* amorphous InGaZnO4 (cooled at 270 K/ps), O atom (bonded to 2 In and 2 Zn; 3.19 Å from the defect) at an O vacancy (charge 0; the missing O was bonded to 1 In, 1 Ga and 1 Zn; nearest metals Ga at 1.6 Å, In at 2.4 Å, Zn at 2.5 Å, Zn at 2.8 Å and In at 3.0 Å): LAK on r²SCAN geometries (remark: such values missed their lab check; a learned potential made the glass; it may ionize in a larger cell) ¹⁷O quadrupole coupling C_Q (eQV_zz/h) -2.96 MHz